compound & symmetry & case & functional & cell volume per atom [Å3/atom] \\
\hline
monoclinic MoOBr$_2$I$_2$ & C2/m & biaxially strained by +1.5% in the (001) plane & rVV10 & 28.8 \\